First-principles data

Ge at an Ti site in a-TiB2, averaged over sites; r²SCAN (remark: not checked against measurements; a learned potential made the glass); E_sub (vs. bulk Ge and bulk Ti): 3.82 eV
In_Si defect 2.3 Å beneath the Mo/Si-terminated tetragonal MoSi2(110) surface; rev-vdW-DF2 (remark: this method missed its lab check on pure metals); ΔE_sub (In from InH3(g) − 3/2 H2(g), Si to Si(s)): 0.33 eV; segregation energy E_seg with respect to the same type of site at a depth of 4.5 Å (negative if this site is favoured): 0.12 eV
Ag in place of one Sc atom 4.8 Å below the Sc-terminated ScSi(010) surface, axes c < a < b; RPBE on rescaled rev-vdW-DF2 geometries (remark: the same calculation in rev-vdW-DF2 missed its lab check on pure metals); substitution energy E_sub (Ag on the Sc site, elemental solid reference states): 2.40 eV
Ga at an Ta site in a-Ta40W35Si25, averaged over sites; RPBE on r2SCAN geometries (remark: not checked against measurements; a learned potential made the glass; only 2 sites gave a value); E_sub (vs. bulk Ga and bulk Ta): 0.93 eV
Hf in place of one Ru atom in the top plane of the Al/Ru-terminated RuAl(110) surface; r2SCAN+rVV10 on rescaled rev-vdW-DF2 geometries (remark: the same calculation in rev-vdW-DF2 missed its lab check on pure metals; the slab may have a lower magnetic state); substitution energy E_sub (Hf on the Ru site, elemental solid reference states): -0.68 eV; segregation energy E_seg with respect to the same type of site at a depth of 4.2 Å (negative if this site is favoured): -0.85 eV
In at an Ti site in a-TiSi, averaged over sites; RPBE on r2SCAN geometries (remark: not checked against measurements; a learned potential made the glass); E_sub (vs. bulk In and bulk Ti): 2.00 eV
Pd at an Zr site in a-Cu50Zr50, averaged over sites; RPBE on r2SCAN geometries (remark: not checked against measurements; a learned potential made the glass; only 1 site gave a value); E_sub (vs. bulk Pd and bulk Zr): -0.53 eV
N-terminated ε-TaN(10-11) with one Ta atom 3.3 Å below the surface replaced by Sb; RPBE on rescaled rev-vdW-DF2 geometries (remark: the same calculation in rev-vdW-DF2 missed its lab check on pure metals); ΔE_sub (Sb from SbH3(g) − 3/2 H2(g), Ta to Ta(s)): 3.73 eV